Calculated properties

| Crystal | Symmetry | Theory | Result |
|---|---|---|---|
| Mg₅HgSSe₅ | R3, no. 146 | M05-2X | theoretical band gap 5.13 eV |
| Ag₈CuIn₃ | P3m1, no. 156 | r²SCAN+SOC | formation energy from the elements 0.08 eV atom⁻¹ |